DFT results

## Li/Zr co-substituted wurtzite GaN with cation-site fractions of 2.08% Li and 4.17% Zr, zero external stress, single Ga45Zr2LiN48 SQS cell, concerted ferroelectric switching via layered hexagonal geometry
r2SCAN+rVV10 results
mean travel of the anions relative to the cations: 1.266 Å
effective charge of an anion over its travel: -2.97 e

## InGaZnO4 in P2/m, Li on Zn's site next to a vacancy of In, with its cations ordered, on the In site with 6 O neighbours at a mean 2.19 Å, net spin 2 μB at charge 0 and 1 μB at charge -1
DD-r2SCAN results
remark: the same atoms are lower as another defect; such values missed their lab check
relaxation energy (charge 0, from the geometry of charge -1): 1.17 eV
Huang Rhys factor (charge 0, from the geometry of charge -1): 37
effective phonon energy (charge 0, along the 0/-1 configuration coordinate): 27 meV
relaxation energy (charge -1, from the geometry of charge 0): 1.29 eV
Huang Rhys factor (charge -1, from the geometry of charge 0): 36
effective phonon energy (charge -1, along the 0/-1 configuration coordinate): 32 meV

## the gas-phase reaction BiH2Br → BiH + HBr
r2SCAN-D4//PBE0-D3(BJ) results
remark: not checked against measurements; spin-orbit coupling is treated only roughly
reaction enthalpy at 298 K: 93.2 kJ/mol

## Al on In's site with added H near the interface of amorphous HfO2 on amorphous In2O3, 6.7 Å into the amorphous In2O3 from interface 1
HISS results
remark: one site in one model; not checked against measurements
binding energy (positive if bound) relative to a free H atom (Fermi level at the VBM of amorphous In2O3): 6.10 eV
binding energy (positive if bound) relative to a free H atom (Fermi level at mid-gap of amorphous In2O3): 4.62 eV
binding energy (positive if bound) relative to a free H atom (Fermi level at the CBM of amorphous In2O3): 3.14 eV